Computed values

When the dissociation of Si(CH3)(OC(CF3)(CHC(CF3)(O)))* into SiOC(CF3)(CHC(CF3)(O))* and CH3* on the Ir(111) surface is calculated with harmonic transition-state theory on optB88-vdW//rev-vdW-DF2 (remark: the same calculation in rev-vdW-DF2 missed its lab check on barriers), the log10 of the rate constant of the forward reaction in s⁻¹ at 200 °C is -0.5, the log10 of the rate constant of the forward reaction in s⁻¹ at 300 °C is 1.9, the log10 of the rate constant of the forward reaction in s⁻¹ at 400 °C is 3.6 and the base-10 logarithm of the per-site reverse rate constant in s⁻¹ at 300 °C and unit coverages is 7.7.

When the reaction Ni(iPr-dad)2* → Ni(CH3CH(CH3)NCHCHNC(CH3)CH3)(iPr-dad)* + H* on Al/Ni-terminated NiAl(110) precovered with 12.2 Al per nm² (1.64 nm² cell, iPr-dad: 1,4-diisopropyl-1,4-diazabutadiene) is calculated with harmonic transition-state theory on r²SCAN+rVV10//rev-vdW-DF2 (remark: the same calculation in rev-vdW-DF2 missed its lab check on clean surfaces' barriers; may be too fast, as any rise to the separated fragments isn't counted), the log10 of the rate constant of the forward reaction in s⁻¹ at 200 °C is 10.0, the log10 of the rate constant of the forward reaction in s⁻¹ at 300 °C is 10.4, the log10 of the rate constant of the forward reaction in s⁻¹ at 400 °C is 10.7 and the log10 of the reactive sticking coefficient at 300 °C is 0.0.